With r2SCAN+U shifted to the HSE06 gap, we obtain for BaMn2(PO4)2 (R-3) an onset of direct absorption at 1 per μm of 6.02 eV, a theoretical onset above band gap of 0.34 eV, an onset of direct absorption at 10 per μm of 6.28 eV, a direct absorption at 589 nm of 0.00 per μm and an efficiency of an ideal solar cell 0.5 μm thick by direct absorption of 0.0 %.
Calculations on C20H12N6O2 (P21/c) with r2SCAN+rVV10 shifted to the HSE06 gap yield an onset of direct absorption at 1 per μm of 3.13 eV, a theoretical onset above band gap of 0.01 eV, an onset of direct absorption at 10 per μm of 3.16 eV, a direct absorption at 589 nm of 0.00 per μm and an efficiency of an ideal solar cell 0.5 μm thick by direct absorption of 3.2 %.